Calculated properties

## monoclinic HfO2 (P21/c), Si migration by the vacancy mechanism, path: the lowest for long-range travel along one line, on Hf's site, paired with a vacancy of Hf, charge -4
r²SCAN results
remark: a rival form or path lies close; not checked against measurements
diffusion barrier at -1.5% volume change under isotropic (hydrostatic) strain: 4.583 eV
diffusion barrier at +1.5% volume change under isotropic (hydrostatic) strain: 5.056 eV
diffusion barrier at +2% equibiaxial strain in the (001) plane: 5.017 eV
migration energy at -1% strain under uniaxial stress along [100]: 4.843 eV
migration energy at +1% strain under uniaxial stress along [100]: 4.831 eV

## anatase titanium dioxide, C$_\text{i}$ migration, path: the lowest for long-range travel, charge +4
r²SCAN results
remark: not checked against measurements
diffusion barrier at -1.5% volume change under isotropic (hydrostatic) strain: 1.374 eV
diffusion barrier at +1.5% volume change under isotropic (hydrostatic) strain: 1.325 eV
diffusion barrier at -2% equibiaxial strain in the (001) plane: 1.465 eV
diffusion barrier at +2% equibiaxial strain in the (001) plane: 1.212 eV
migration energy at -1% strain under uniaxial stress along [100], most favorable orientation: 1.380 eV
migration energy at +1% strain under uniaxial stress along [100], most favorable orientation: 1.335 eV

## bixbyite indium oxide, He$_\text{i}$ migration, path: the lowest for long-range travel, charge 0
r²SCAN results
remark: not checked against measurements
diffusion barrier at -1.5% volume change under isotropic (hydrostatic) strain: 1.002 eV
diffusion barrier at +1.5% volume change under isotropic (hydrostatic) strain: 0.924 eV
migration energy at -2% biaxial strain in the (001) plane for the most favorable orientation: 0.983 eV
migration energy at +2% biaxial strain in the (001) plane for the most favorable orientation: 0.876 eV
migration energy at -1% strain under uniaxial stress along [110], most favorable orientation: 0.956 eV
migration energy at +1% strain under uniaxial stress along [110], most favorable orientation: 0.934 eV